DFT results

| Compound | Symmetry | Case | Theory | Remark | Result |
|---|---|---|---|---|---|
| polar Pca2₁ ZrO<sub>2</sub> containing Y on 12.5% of cation sites together with compensating O-site vacancies on 3.12% of O sites | - | stress-free, one quasi-random Zr28Y4O62 cell | r2SCAN+rVV10 | a more distorted form of the stress-free polar phase is lower | calculated density 5.832 g/cc; effective polar phonon wavenumber 287 1/cm |
| gas-phase ion-pair formation e⁻ + Ti(NMe2) → Ti⁺ + NMe2⁻ + e⁻ | - | - | B2GP-PLYP-D3(BJ)//ωB97X-D3(BJ) | not checked against measurements; a ground state's spin is unsure | thermochemical onset at 0 K 9.10 eV |
| reaction of Al(N(CH<sub>3</sub>)<sub>2</sub>)2* with TiBr<sub>4</sub>* to form Al(N(CH<sub>3</sub>)<sub>2</sub>)2Br* and TiBr<sub>3</sub>* on Al-terminated Al<sub>3</sub>Ti(110) | - | - | harmonic transition-state theory on rev-vdW-DF2 | this method missed its lab check on barriers; the program warned about an electronic state | log10 of the forward rate constant in s⁻¹ at 200 °C, per site at unit coverages 7.8; log10 of the forward rate constant in s⁻¹ at 300 °C, per site at unit coverages 8.6; log10 of the forward rate constant in s⁻¹ at 400 °C, per site at unit coverages 9.2; log10 of the reverse rate constant in s⁻¹ at 300 °C, per site at unit coverages 8.2 |
| amorphous In-Ga-Zn-O (In:Ga:Zn = 2:3:1) | - | O atom (bonded to 1 In and 2 Ga; 2.37 Å from the defect) at an O vacancy (charge +2; the missing O was bonded to 1 In and 2 Ga; nearest metals In at 2.1 Å, Ga at 2.3 Å, Ga at 2.5 Å, Ga at 2.6 Å and Ga at 3.5 Å) | r2SCAN | not checked against measurements; a learned potential made the glass; without the cell's charged background, about 0.2 eV higher per unit of positive charge; with the core hole its sign may differ | initial-state oxygen 1s core-electron binding energy minus its mean value in the film without defects 0.13 eV; defect-induced initial-state shift in the O 1s binding energy of the same atom 0.07 eV |
| Al<sub>3</sub>Ni | Pnma | 0.2 at.% excess Al | PBEsol + transition-state theory with r2SCAN vibrations | the same calculation in r2SCAN missed its lab check on diffusion in compounds; leaves out a mechanism that could be faster; a lower path may exist | activation energy for net-transport (not tracer) diffusion of Al along the a axis at 300 °C 2.44 eV; log₁₀ of the a-axis Al diffusivity for net mass transport (not the tracer diffusivity) in cm²/s at 100 °C -33.2; log₁₀ of the a-axis Al diffusivity for net mass transport (not the tracer diffusivity) in cm²/s at 300 °C -21.8; log₁₀ of the a-axis Al diffusivity for net mass transport (not the tracer diffusivity) in cm²/s at 400 °C -18.6 |
| crystalline Si<sub>3</sub>Ge (P-4m2) with 1.9×10²⁰ cm⁻³ of As impurities at 1.56% Ge-site occupancy | - | ordered alloy, periodic array of neutral dopants, at the undoped r2SCAN lattice, no spin-orbit coupling | TASK on r2SCAN geometries | not checked against measurements | dopant scattering strength for electrons 0.20 eV from the band edge at scattering vector 0.40 Å⁻¹, as rms matrix element times cell volume 75 eV Å³ |
| amorphous Al2O3 with 7.2 OH per nm² | - | inhibitor layer of 1,3-diisopropylimidazol-2-ylidene (bound by IiPr → IiPr*), 1.11 nm² cell | r2SCAN+rVV10 | this method missed its lab check on layers' densities and losses; one more molecule would fit; one patch of a glass that a learned potential made; the slab has a lower form | full-layer coverage, until sites run out or further molecules gain over 0.5 eV less than the first 0.9 molecules per nm² |
| amorphous In-Ga-Zn-O (In:Ga:Zn = 2:1:1) | - | In atom (with a share of the trapped electrons; neighbours O at 2.04, 2.08, 2.20 and 2.22 Å; nearest metal Zn at 2.64 Å; 2.11 Å from the defect) at an O vacancy (charge 0; the missing O was bonded to 3 In and 1 Zn; nearest metals Zn at 1.7 Å, In at 2.1 Å, In at 2.1 Å, In at 2.6 Å and In at 3.5 Å) | HSE06 on r2SCAN geometries | such values missed their lab check, which had only other elements; a learned potential made the glass | ¹¹⁵In C_Q 217 MHz; quadrupolar asymmetry parameter η<sub>Q</sub> 0.19 |
| amorphous In-Zn-O with In:Zn = 5:1 | - | In atom (bonded to 6 O; 2.92 Å from the defect) at interstitial H (charge +1; as a hydroxyl; nearest metals Zn at 2.2 Å, In at 2.5 Å, In at 2.5 Å, Zn at 2.7 Å and In at 2.8 Å) | HSE06 on r2SCAN geometries | such values missed their lab check, which had only other elements; a learned potential made the glass | ¹¹⁵In C_Q 120 MHz |
| AlN(10-10), with one NH2 on each top Al and one H on each top N | - | band of the antisymmetric Mo-O stretch of O bonded to Mo (mixed with the twist of NH2 bonded to Al and Mo; one mode per cell) at the reacting site after the step N-H* + MoO2Cl2 → N-MoO2Cl* + HCl, 0.9 nm² cell | rev-vdW-DF2 | the product may have lower forms | wave number (harmonic) 864 1/cm |
| 4H-silicon carbide | - | nearest-neighbor H<sub>i</sub>–O<sub>C</sub> pair, 4H polytype, charge -1, C1 symmetry, local vibrational mode: the highest of 4 | HSE06 at r2SCAN's lattice | - | wave number within the harmonic approximation 1877 1/cm |
| Os | P63/mmc | r2SCAN structure | LAK + Boltzmann transport with a constant mean free path | not checked against measurements | [ρ(B) − ρ(0)]/ρ(0) (orbital, B ⊥ J, mean of three axes, Bλ = 100 T nm) 0.29 %; [ρ(B) − ρ(0)]/ρ(0) (orbital, B ⊥ J, mean of three axes, Bλ = 1000 T nm) 10 %; orbital Δρ<sub>∥</sub>/ρ<sub>0</sub> averaged over three axes at Bℓ = 100 T·nm 0.077 %; orbital Δρ<sub>∥</sub>/ρ<sub>0</sub> averaged over three axes at Bℓ = 1000 T·nm 2.4 % |